Within rev-vdW-DF2, H scission step BHOC(CH3)(CHC(CH3)(O))* → BOC(CH3)(CHC(CH3)(O))* + H* on the (321) facet of Mo (remark: not checked against measurements) is found to have a reaction energy (each species adsorbed separately) of -0.21 eV.